Y12In3Al (P4/mmm), Zn substituting for In (site 2 of 2), 1 in 6; r2SCAN+rVV10; ΔE_sub 1.28 eV
wolframite-type GaO4Ta (P2/c, #13), Ga-site Sc (ScGa), on 1 of 4 sublattice sites; GGA-PBEsol; ΔE_sub -4.39 eV